GGA-PBEsol run on La2Ni3AuAs4 (P-4m2) finished: electronic DOS in a window of about ±0.4 eV centered on the Fermi energy = 0.444 states/eV per atom
rVV10 run on Bi2Te3-type indium(III) telluride, Ca incorporated on the In sublattice, 1 in 14 finished: electronic DOS in a window of about ±0.4 eV centered on the Fermi energy = 0.440 states/eV per atom
BEEF-vdW run on MnCo2Ni (P4/mmm) finished: electronic DOS in a window of about ±0.4 eV centered on the Fermi energy = 1.424 states/eV per atom, electron spin polarization in an energy window around EF = -24.08 %, maximum spin magnetic moment on a single atom = 3.076 Bohr magnetons
OFR2 run on Mg3Pt2PdGa3 (P31m), neutral Ga monovacancy, 27-atom cell finished: electronic DOS in a window of about ±0.4 eV centered on the Fermi energy = 0.340 states/eV per atom
GGA-PBEsol run on cubic Laves phase TiCo2 finished: electronic DOS in a window of about ±0.4 eV centered on the Fermi energy = 1.393 states/eV per atom
SCAN+rVV10 run on Al2B3As3Sb2 (C2), Sn substituting for Al (site 2 of 2), 1 in 10 finished: electronic DOS in a window of about ±0.4 eV centered on the Fermi energy = 0.191 states/eV per atom
r²SCAN run on LaNiAl (P21/c), Zn substituting for Al, 1 in 8 finished: electronic DOS in a window of about ±0.4 eV centered on the Fermi energy = 0.559 states/eV per atom
GGA-PBEsol run on BaZn5 (Cmcm), Au incorporated on the Zn sublattice (site 2 of 3), 1 in 20 finished: electronic DOS in a window of about ±0.4 eV centered on the Fermi energy = 0.414 states/eV per atom